{"compound": "MgZnS2", "space_group": "Pnma", "system": "(010)-oriented surface, 5.5 Å thick", "method": "HISS", "conduction band minimum below the vacuum level [eV]": 3.12}
{"compound": "SnSb2Te4", "space_group": "R-3m", "method": "SCAN0", "theoretical maximum bandgap in the neighbourhood of the Fermi energy [eV]": 1.038, "theoretical energy gap between occupied and unoccupied states [eV]": 1.038}
{"compound": "Ga3AlP2Sb2", "space_group": "P3m1", "system": "(11-20)-oriented surface, 6.1 Å thick", "method": "r²SCAN", "conduction band minimum below the vacuum level [eV]": 4.61}
{"compound": "BiSe2 (bismuth diselenide)", "space_group": "C2/m", "method": "SevenNet-0+D3(BJ) (machine-learned potential)", "mean atomic volume [A^3/atom]": 26.5}
{"compound": "Ag2HfCl6", "system": "neutral Cl vacancy in a sheet, 36-atom cell", "method": "HSE", "VBM depth below vacuum [eV]": 5.58}
{"compound": "CoAl5", "space_group": "I4/mcm", "method": "BLYP", "density of states within about 0.4 eV of the Fermi energy [states/eV per atom]": 0.322}
{"compound": "Fe2Co3Pt4", "space_group": "C2/m", "system": "(001) surface, 22.5 Å film", "method": "LDA", "WF [eV]": 4.54}
{"compound": "Sn3SiGe", "space_group": "Imma", "method": "r²SCAN", "Ge–neighbour distance averaged over the 4 closest atoms [angstrom]": 2.590}
{"compound": "CaRh2Ge2", "space_group": "I4/mmm", "method": "GGA-PBEsol", "formation energy [eV per atom]": -0.83}
{"compound": "ZrCuAl", "space_group": "Imma", "method": "WC", "density of states within about 0.4 eV of the Fermi energy [states/eV per atom]": 0.953}
{"compound": "Y2Rh3Au", "space_group": "R-3m", "system": "neutral Y antisite on the Au site, 24-atom simulation cell", "method": "r2SCAN+SOC", "density of states within about 0.4 eV of the Fermi energy [states/eV per atom]": 0.723}
{"compound": "BaTa2O6 (barium metatantalate)", "space_group": "P-31m", "method": "HSE", "bulk modulus B [GPa]": 97}
{"compound": "Sc5AuCu4", "space_group": "P4/mmm", "method": "GGA-PBEsol", "mean atomic volume [A^3/atom]": 17.0}
{"compound": "CdZnPb2As4", "space_group": "I-4", "method": "PET-MAD-S 1.6 (machine-learned potential)", "formation energy [eV per atom]": -0.09}
{"compound": "YAsTe", "space_group": "P4/nmm", "system": "neutral Y antisite on the Te site, 48-atom simulation cell", "method": "HSE", "remark": "doubtful: the cells may differ in a second way, such as a distortion that only some of them made, so their differences needn't come from the stated change", "density of states within about 0.4 eV of the Fermi energy [states/eV per atom]": 0.152}
{"compound": "Y8IrZn2", "space_group": "C2/m", "system": "(110)-oriented surface, 9.6 Å thick", "method": "GGA-PBEsol", "E_surf [J m⁻²]": 1.11}
{"compound": "MoNiAu2", "space_group": "P4mm", "method": "HSE", "density of states within about 0.2 eV of the Fermi energy [states/eV per atom]": 0.559, "mean Fermi speed [10⁵ m/s]": 4.982}
{"compound": "gahnite (zinc aluminate)", "system": "Se incorporated on the Al sublattice, 1-in-16 replacement", "method": "r2SCAN+rVV10", "theoretical maximum bandgap in the neighbourhood of the Fermi energy [eV]": 2.708, "theoretical energy gap between occupied and unoccupied states [eV]": 0.000}
{"compound": "Ti9Fe2Au16", "space_group": "C2/m", "system": "far pair", "method": "r²SCAN", "density of states within about 0.4 eV of the Fermi energy [states/eV per atom]": 0.425}
{"compound": "CaAg4P2", "space_group": "P42/mnm", "method": "PET-OMat-S (machine-learned potential)", "bulk modulus B [GPa]": 78}
{"compound": "FeMoO4", "space_group": "F-43m", "method": "SOGGA", "density of states within about 0.4 eV of the Fermi energy [states/eV per atom]": 0.386, "spin polarization near the Fermi level [%]": -100, "maximum local spin moment [Bohr magnetons]": 3.496}
{"compound": "InGa7P5As3", "space_group": "Pm", "system": "neutral Ga vacancy (site 6 of 7), 32-atom simulation cell", "method": "r²SCAN", "theoretical maximum bandgap in the neighbourhood of the Fermi energy [eV]": 1.153, "theoretical energy gap between occupied and unoccupied states [eV]": 0.000}
{"compound": "Ta2Ru3", "space_group": "I4/mmm", "system": "(110)-oriented surface, 8.9 Å thick", "method": "GGA-PBEsol", "E_surf [J m⁻²]": 2.61}
{"compound": "ScTi2Ga4", "space_group": "I4/mmm", "system": "(101) surface, 16.6 Å film", "method": "HSE", "theoretical band gap [eV]": 0.00}
{"compound": "Pt3Au", "space_group": "Pm-3m", "system": "Cu incorporated on the Au sublattice, 1-in-8 replacement", "method": "GGA-PBEsol", "density of states within about 0.4 eV of the Fermi energy [states/eV per atom]": 1.069}
{"compound": "Al8P5BiAs2", "space_group": "Pm", "method": "HLE17", "harmonic average of the effective mass of holes over crystal directions [m₀]": 0.372}
{"compound": "Ag3GaAl2", "space_group": "Pmmn", "system": "neutral Al vacancy, vs. pure elements, 24 atoms/cell", "method": "HSE", "remark": "doubtful: it includes the strain energy of another functional's geometry", "ΔE_f [eV]": 0.63}
{"compound": "Zr2Co", "space_group": "I4/mcm", "system": "Hf incorporated on the Zr sublattice, 1-in-16 replacement", "method": "r²SCAN", "lattice parameter a [angstrom]": 6.292, "c [angstrom]": 5.562, "average distance from the dopant site to its 15 nearest neighbors [angstrom]": 3.154, "ΔV/V (per-atom volumes) [%]": -0.180}
{"compound": "Ba2InGaO5", "space_group": "Ima2", "system": "Cd incorporated on the Ga sublattice, 1-in-4 replacement", "method": "HSE", "remark": "doubtful: the run may have ended in a false, metastable or unconverged electronic or spin state", "theoretical energy gap between occupied and unoccupied states [eV]": 0.000, "net spin magnetic moment per cell [Bohr magnetons]": 0.500, "maximum local spin moment [Bohr magnetons]": 0.153}
{"compound": "SrY2Ni4Ga2", "space_group": "C2/m", "method": "r2SCAN+rVV10", "density of states within about 0.4 eV of the Fermi energy [states/eV per atom]": 0.618}
{"compound": "CuB2C8N8 (copper(II) tetracyanoborate)", "system": "P incorporated on the N sublattice (site 1 of 3) in a sheet, 1-in-8 replacement", "method": "r²SCAN", "remark": "doubtful", "conduction band minimum below the vacuum level [eV]": 5.41}
{"compound": "Sc6NiGa5", "space_group": "Cmmm", "system": "(010) surface, 20.8 Å film", "method": "BEEF-vdW", "remark": "doubtful: it includes the strain energy of another functional's geometry", "E_surf [J m⁻²]": 1.20}